DFT results

rhombohedral FeCoO3 (R3c, #161); WC; magnetic moment per atom 0.00 μ_B/atom